Computed values

According to r2SCAN on r2SCAN+rVV10 geometries, the reaction Si-O + HF → Si-F + H-O of one molecule with one Si-O bond in amorphous Y2Si2O7 (lowest found in a search over such bonds) (remark: barely checked against measurements; a learned potential made the glass; probably about 0.2 eV too low, to judge by coupled cluster on molecules; the search is unsure in glasses with a metal; the molecule may have easier ways to react; the attacked bond doesn't fully break) has a transition-state energy (relative to the free gas and the empty glass) of 0.15 eV.